Calculated properties

[GGA-PBEsol] Ti_Al at the (112)[1-10] symmetric tilt grain boundary in θ-CuAl2, A = 0.83 nm² per solute (remark: not checked against measurements): solute binding energy at the most stable site relative to a substitutional site in bulk CuAl2, negative if bound = -0.46 eV
[r²SCAN] Cl substituting for Al at the coincidence interface of Al-terminated θ-CuAl2(001) with O-terminated α-quartz SiO2(0001), solute occupying an Al site 0.3 Å from the interface plane, one per 1.08 nm², surface cells matched 3:5, rotated by 15°, SiO2 strained 3.5% and -0.4% (remark: not checked against measurements; an idealized interface, with no sites tried inside the SiO2; the partner has distorted): bulk-to-segregation-site energy difference for the solute, substitutional in bulk CuAl2 as reference (negative = exothermic segregation) = -2.18 eV